Computed values

The band of the Mo-O stretch of O bonded to Mo (one mode per cell) at the reacting site after the step O-H* + O-MoO2Cl* → (O)2MoO2* + HCl (earlier: MoO2Cl2 binds at O-H and loses Cl as HCl) on Si(100)-2×1 saturated with one OH and one H per dimer (OH groups aligned on one side of the row) (1.2 nm² surface cell) was studied in r2SCAN+rVV10 (remark: the product may have lower forms), where its bond length averaged over the stretching bonds equals 1.685 Å and its longitudinal Cartesian force constant between the bonded atoms equals 50.5 eV/Å².
Si2H6 adsorbed on Ni/Si-terminated NiSi(111) precovered with 1.9 Me-amd per nm² (1.54 nm² cell, Me-amd: N,N'-dimethylacetamidinate) was studied in RPBE//rev-vdW-DF2 (remark: the same calculation in rev-vdW-DF2 missed its lab check on clean surfaces; an adsorbed state may be short-lived; the search may have missed a lower arrangement of the layer; the clean surface's cell may differ in width; it binds differently on the clean surface), where its E$_{ads}$ − E$_{ads}$(clean surface), positive if weaker equals 0.36 eV.